Simulation summary

A neutral scandium monovacancy (V_Sc) in rhombohedral BiZn₂ScO₆ (space group R3) (40-atom supercell, elemental reference states) was studied in SevenNet-l3i5 (machine-learned potential), where its defect formation energy equals 12.2 eV.
Within PBEsol, a neutral indium monovacancy (V_In) in tetragonal AlInTiHf (space group P4mm) (32-atom supercell, elemental reference states) is found to have a defect formation energy of 2.2 eV.
Within r2SCAN, a substitutional antimony impurity at the tellurium site (Sb_Te) in a sheet of tungsten telluride (1/24 substitution) is found to have a lattice constant a of 3.557 Å, a height between the outermost atoms of 3.724 Å, a mean distance from the doped site to its 3 nearest neighbours of 2.769 Å and a change in area per atom of -0.225 %.
Within r²SCAN+rVV10, the (11-20) surface of CoNiAl6 (space group R3m) (5.5 Å film) is found to have a net moment of 0.3 μB per atom.
A neutral oxygen monovacancy (V_O) (6-fold site) in tetragonal BiAlSr₂O₆ (space group I4/m) (30-atom supercell, elemental reference states) was studied in PBEsol, where its defect formation energy equals 2.6 eV.
rhombohedral Bi₂CuK₅ (space group R3̄m) was studied in HSE06, where its density equals 3.666 g/cm³, its mean distance to the nearest neighbour equals 3.244 Å, its lattice constant a equals 6.065 Å, its lattice constant c equals 28.88 Å and its mean distance from K to its 8 nearest neighbours equals 3.783 Å.
Within HSE06, a neutral O vacancy (site 3 of 4) in Na4CoO4 (space group P-1) (36-atom cell, from the pure elements) (remark: not the ground state; doubtful: it includes the strain energy of another functional's geometry) is found to have a defect formation energy of 2.6 eV.
a (110)-oriented monoclinic Ga₂AgSc₈ surface (space group C2/m) (8.9 Å thick) was studied in HSE06, where its density of states within about 0.2 eV of the Fermi level equals 0.754 states/eV per atom.
A neutral carbon monovacancy (V_C) in trigonal Sn₃Ge₄C (space group P3m1) (32-atom supercell, elemental reference states) was studied in SevenNet-0 (machine-learned potential) (remark: doubtful: it relaxed to a cell whose proportions differ from the given one's by over 8%), where its defect formation energy equals -2.5 eV.
Within PBEsol, rhombohedral FeNb₈S₉ (space group R3m) (distant dopant pair) (remark: doubtful: the cells may be in different spin or electronic states, so their differences needn't come from the stated change) is found to have an interaction energy of the pair (negative for attraction) of 0.494 eV.
Within r²SCAN+SOC, a substitutional calcium impurity at the yttrium site (Ca_Y) in orthorhombic PtRhYSi₂ (space group Cmme) (1/6 substitution) is found to have a substitution energy of 0.8 eV.
trigonal Y₂CN₂O₂ (space group P3̄m1) was studied in B3LYP, where its calculated widest gap near the Fermi level equals 5.490 eV and its calculated gap between filled and empty levels equals 5.490 eV.
Within HSEsol, a (010)-oriented monoclinic CdGePAs surface (space group Cc) (4.1 Å thick) is found to have an electron affinity of 4.2 eV.
Within HSE06, FeRh5Ga4 (space group P4/mmm) is found to have a net moment of 0.5 μB per atom.
tetragonal MoBi₂O₆ (space group P4₂/mnm) was studied in PBE0, where its calculated widest gap near the Fermi level equals 2.586 eV and its calculated gap between filled and empty levels equals 2.586 eV. When MoBi2O6 (orthorhombic Aurivillius, Pca21) is measured, the optical gap is 2.7 eV (approximate).
orthorhombic MgCaSe₂ (space group Amm2) was studied in PET-MAD-S 1.6 (machine-learned potential), where its shear modulus (Hill average) equals 11.39 GPa, its Young's modulus (Hill average) equals 31.50 GPa, its highest zone-centre vibration of the computed cell equals 303.1 cm⁻¹, its Poisson's ratio (Hill average) equals 0.383, its longitudinal speed of sound in a polycrystal equals 4.284 km/s and its transverse speed of sound in a polycrystal equals 1.865 km/s.
A substitutional titanium impurity at the tantalum site (Ti_Ta) (site 1 of 4) in hexagonal Ta₂CN (space group P6̄m2) (with 12.5% titanium) was studied in PBEsol+SOC, where its density of states within about 0.4 eV of the Fermi level equals 0.531 states/eV per atom, its net spin moment of the cell equals 0.919 μB, its largest spin moment on one atom equals 0.557 μB and its largest orbital moment on one atom, in size equals 0.016 μB.
A neutral indium monovacancy (V_In) in cubic InPtZr₆ (space group Pm3̄) (cell size N_atoms = 32) was studied in OFR2, where its density of states within about 0.4 eV of the Fermi level equals 1.123 states/eV per atom.
a (010)-oriented monoclinic Ba₂GeO₂S₂ surface (space group P2₁/m) (6.1 Å thick) was studied in HSE06, where its ionization potential equals 6.1 eV.
Within rVV10, a neutral Te vacancy (6-fold site) in GeBiTe3 (space group P-1) (30-atom cell, from the pure elements) is found to have a defect formation energy of 0.6 eV.
monoclinic HgCdCu₄Si₂O₈ (space group Pm) was studied in PBEsol+D3(BJ), where its calculated band gap equals 0.0 eV.
A substitutional rhenium impurity at the tantalum site (Re_Ta) in M'-gadolinium orthotantalate (1/4 substitution) was studied in HISS (remark: doubtful), where its calculated widest gap near the Fermi level equals 3.099 eV.
cubic SnIn₃Au₄Cd₄ (space group P4̄3m) was studied in PBEsol, where its volume equals 23 Å³ per atom.
Neutral antisite copper on the zirconium sublattice (Cu_Zr) in cubic CuMoTiZr (space group F4̄3m) (32-atom supercell, elemental reference states) was studied in r2SCAN, where its defect formation energy equals 1.3 eV.
A substitutional silver impurity at the copper site (Ag_Cu) in orthorhombic PtCuCaO₄ (space group Imma) (1/4 substitution) was studied in r2SCAN, where its lattice constant a equals 6.055 Å, its lattice constant b equals 6.258 Å, its lattice constant c equals 9.677 Å, its mean distance from the doped site to its 4 nearest neighbours equals 2.227 Å and its change in volume per atom equals 2.385 %.
Ti substituting for Bi in Zn2BiVO6 (space group P-1) (1 in 4) was studied in HSE06, where its lattice constant a equals 5.611 Å, its lattice constant b equals 6.805 Å, its lattice constant c equals 6.974 Å, its mean distance from the doped site to its 3 nearest neighbours equals 1.839 Å and its change in volume per atom equals -2.974 %.
Within SCAN+rVV10, a substitutional lead impurity at the gallium site (Pb_Ga) (next to 3 As and 1 P) in orthorhombic Ga₃InPAs₃ (space group Pmm2) (1/12 substitution) (remark: doubtful: it includes the strain energy of another functional's geometry) is found to have a substitution energy of 1.8 eV.
Within r²SCAN+D3(BJ)-ATM, a (001)-oriented monoclinic Sn₂Au₂Sr₃ surface (space group C2/m) (15.1 Å thick) is found to have a work function of 3.3 eV.
tetragonal GaAg₂BSe₄ (space group I4̄) was studied in r2SCAN, where its lattice constant a equals 5.881 Å and its lattice constant c equals 10.16 Å.
A neutral astatine monovacancy (V_At) in monoclinic MnAt₂ (space group C2/m) (cell size N_atoms = 36) was studied in mBEEF (remark: doubtful), where its net spin moment of the cell equals 0.188 μB and its largest spin moment on one atom equals 4.491 μB.
Within PBEsol, monoclinic Mn₂LiNa₃Br₄Cl₄ (space group Pm) is found to have a net moment of 0.7 μB per atom.
Cs2Zn2STe2 (space group C2/m) was studied in PBEsol (remark: without LO-TO splitting), where its top optical phonon equals 352 cm⁻¹.